Within r2SCAN, CaGa2As2O7 [R32] is found to have a volume of 15.3 Å³/atom.
MgS2 [Pa-3] was studied in r2SCAN, where its volume equals 18.9 Å³/atom.
Within PET-OMat-S (machine-learned potential), AlAu2Ca [Cmcm] is found to have a volume of 21.2 Å³/atom.
Within PBEsol, HfCs2BrCl4I [I4mm] is found to have a volume of 33.9 Å³/atom.
Within r2SCAN, Ni2SrGe2 [Fmmm] is found to have a volume of 17.8 Å³/atom.
Within r2SCAN+D3(BJ), AsP3 [P-1] is found to have a volume of 20.5 Å³/atom.
Al4Pd3AgSr2 [P-4m2] was studied in PBEsol, where its volume equals 20.1 Å³/atom.
IrBaO2 [Cmcm] was studied in PBEsol, where its volume equals 16.8 Å³/atom.